Calculated properties

Compound	Space group	System	Theory	Remark	Result
BH2OC(CF3)(CHC(CF3)(O))(a) → BHOC(CF3)(CHC(CF3)(O))(a) + H(a) on iridium(111)	-	-	harmonic transition-state theory on optB88-vdW//rev-vdW-DF2	the same calculation in rev-vdW-DF2 missed its lab check on barriers; the saddle has no imaginary mode on a rigid slab; the barrier may be too low, as DFT didn't follow the whole path; the barrier may be far too high, as the path may not begin at the reactant's lowest pose	lg(k_rev/s⁻¹) at 300 °C, site-normalised, unit coverages 4.6; log10 of the reaction probability per gas-surface collision at 300 °C 0.0
amorphous In-Zn-O with In:Zn = 1:1	-	O atom (neighbours Zn at 1.94 Å (which has 4 O), Zn at 1.97 Å (4 O), In at 2.13 Å (6 O); 2.43 Å from the defect) at an O vacancy (charge +2; the missing O was bonded to 4 In; nearest metals In at 2.1 Å, In at 2.3 Å, In at 2.3 Å, In at 2.6 Å and Zn at 3.0 Å)	r²SCAN	such values missed their lab check; a learned potential made the glass	C_Q(¹⁷O) 3.78 MHz; quadrupole asymmetry parameter η 0.72
interstitial O near the interface of amorphous HfO2 on amorphous In3GaZn2O8	-	2.8 Å into the amorphous HfO2 from interface 1, bonded to 3 Hf + 1 O at charge +2, bonded to 3 Hf at charge -2	HSE06	one site in one model; a metastable level; the glass itself may hold the carrier; the defect moves or rebonds away from this site; this method missed its lab check; includes rebonding	ΔQ = (Σ m_i ΔR_i²)^½ between charge states 0 and -1 8.2 amu^½ Å
interstitial K in organosilicate glass (SiCOH) where methyl groups number one-third of the Si atoms	-	charge +1, mean over cells	r2SCAN+rVV10 on r2SCAN geometries	not checked against measurements; the glass is a bond-switching model	barrier for 10 Å migration out of its deepest site 0.53 eV
the gas-phase dissociative ionization e⁻ + CHF2CHF → C2HF3 + H⁺ + 2 e⁻	-	parent molecule: 1,2,2-trifluoroethyl radical	CCSD(T)//ωB97X-D3(BJ)	not checked against measurements	minimum energy thermochemically required for the reaction at 0 K 15.43 eV
Ni_6 cluster on the bare WC(0001) surface with W as the outermost layer	-	unreacted with the surface	r2SCAN+rVV10	this method missed its lab check; a larger cell may hold a lower, longer shape	energy of the heaped or upright form less the flat-lying form 1.50 eV
perovskite-type CaTiO3 in which lanthanum replaces 3 of the calcium atoms and aluminum replaces 3 of the titanium atoms in 8 formula units	-	one quasi-random cell, stress-free, space group P1, pseudocubic axes a ≤ b ≤ c	PBEsol on r2SCAN+rVV10 geometries	not checked against measurements	average BEC of Ca along a 2.55 e; bb component of the Born effective charge tensor averaged over Ca sites 2.52 e; average Born effective charge of Ca along the c axis 2.72 e; average BEC of La along a 4.16 e; bb component of the Born effective charge tensor averaged over La sites 4.35 e; average Born effective charge of La along the c axis 4.03 e
an isolated pair of neutral S and Se atoms	-	lowest electronic state found, spin-unrestricted	scalar-relativistic r2SCAN	-	twice the total spin projection (2S_z) at 0.2 Å 2; twice the total spin projection (2S_z) at 0.25 Å 2; twice the total spin projection (2S_z) at 0.3 Å 2; twice the total spin projection (2S_z) at 0.35 Å 4; twice the total spin projection (2S_z) at 0.4 Å 4; twice the total spin projection (2S_z) at 0.45 Å 4
Pt	Fm-3m	adsorbed atomic H on the (111) surface, unreconstructed, with the B step (close-packed, with a triangular microfacet), on the vicinal (332) surface with terraces 12.8 Å wide, one H per 8.3 Å of step, with H at the step, bonded to 2 Pt of the step's edge	PBEsol	-	Δz above the unrelaxed step-edge atoms 0.88 Å; signed horizontal distance from the ideal, unrelaxed step edge (downhill positive) 0.15 Å; d_min(H-Pt) 1.74 Å
NiSi(010) (clean surface, Pnma indexing, b = shortest axis)	-	surface Ni atom (bonded to 4 Si, and to 2 Si of the adsorbate; 0.2 Å above the adsorbate-free surface's top heavy atom) beside reacted Si2H6 (split into H4Si2 (on Ni) and 2 × H (on Si)), coverage 0.89 per nm²	r2SCAN ΔSCF on r2SCAN+rVV10 geometries	its lab check passed, but had no case like this; the thin slab distorts; the surface is metastable, as it has a lower form; its calibration, in a metal, may not carry over; other products may be lower	Ni 2p3/2 core-level binding energy relative to E_F (calibrated against one experimental peak) 853.64 eV
Si(001)-(2×1) with no spectator adsorbates around the reaction site	-	reaction Cl* + H* → HCl(g) (recombinative desorption) at neighbouring atoms of two dimers in one row (Si-Cl and Sn-H), 2.36 nm² cell	r2SCAN+rVV10	the saddle may be that of another motion	transition-state interatomic distance of the Cl–H bond made in the reaction 1.30 Å; transition-state interatomic distance of the Sn–H bond broken in the reaction 2.84 Å; transition-state interatomic distance of the Si–Cl bond broken in the reaction 3.36 Å; lower bound on the imaginary frequency of the transition state 21 cm⁻¹
Cl_O in amorphous In-Ga-Zn-O (In:Ga:Zn = 2:1:1)	-	at an O site originally bonded to Ga at 1.84 Å, Zn at 1.86 Å, In at 2.14 Å, Fermi level at the conduction band minimum, against ½Cl2 and ½O2	DD-PBE0	a learned potential made the glass; not checked against measurements; one site in one model; includes a lasting rearrangement of the glass	defect formation energy, q = +1 1.40 eV